First-principles data

At the hybrid DFT (HSE06) level, cesium rubidium indium bromide (CsRbInBr5) [Pmmm] (remark: doubtful: the cell and its end members may not have kept one structure) shows an alloy formation enthalpy from the P4/mmm parent compounds Cs2InBr5 and Rb2InBr5 of 0.110 meV atom⁻¹.